Crystal & Space group & Theory & Remark & Formation energy per atom [eV atom⁻¹] \\
\hline
CaMgCu2As2 & P-3m1 & r2SCAN & - & -0.68 \\
orthorhombic Al7NiNb2Ti2 & Imm2, #44 & PBEsol & - & -0.40 \\
trigonal Cu3NiBa2Si2 & P3m1, #156 & optB86b-vdW & doubtful: it includes the strain energy of another functional's geometry & -0.32 \\
rhombohedral Si3H12AlN & R3m, #160 & rVV10 & - & -0.09 \\